DFT results

optB88-vdW on rev-vdW-DF2 geometries run on bare Cu(100), ordered monolayer of the carboxylic acid C7HF5O2 (R-COOH → RCOO* + ½ H2, R = pentafluorophenyl), 3.16 molecules per nm², 2 per cell (remark: not checked against measurements) finished: ΔE_rxn per molecule (vs uncoated surface + gas, negative if favourable) = -1.68 eV